Calculated properties

tetragonal AgZnAsO4 (space group I-4, tetragonal), (001) biaxial strain, ε = -0.75% by DFT (r2SCAN) → energy relative to the unstrained structure 0.309 meV per atom, average in-plane normal stress (+ tensile, − compressive) -0.456 GPa
tetragonal Ta2Pd (space group P4/nmm, tetragonal), +0.75% shear deformation between [001] and [100] by EAM (force field) → energy relative to the unstrained structure 0.253 meV per atom, shearing stress (τ) 0.619 GPa
cubic MgO2, (001) biaxial strain, ε = -1.5% by optB88-vdW → energy relative to the unstrained structure 3.206 meV per atom, average in-plane normal stress (+ tensile, − compressive) -4.293 GPa
LiCu3TiTe4 (space group P-43m), +1.5% biaxial strain in the (111) plane by DFT (r2SCAN) → energy relative to the unstrained structure 2.265 meV per atom, average in-plane normal stress (+ tensile, − compressive) 0.954 GPa